DFT results

- AlMe3 adsorbed on α-cristobalite SiO2(101) with 4.9 Si-H per nm², coverage 0.61 per nm², intact: rev-vdW-DF2//r2SCAN+rVV10 (remark: not checked against measurements; counts from the monomer, though the vapour can be largely dimers) adsorption energy, defined as E(adsorbate/surface) − E(surface) − E(free adsorbate) -0.47 eV
- Br2 adsorbed on Cl-terminated Si(100)-(2×1) with one Cl per dimer atom, undissociated, 0.85 molecules/nm²: ωB97M-V//r2SCAN+rVV10 (remark: not checked against measurements) adsorption energy, defined as E(adsorbate/surface) − E(surface) − E(free adsorbate) -0.22 eV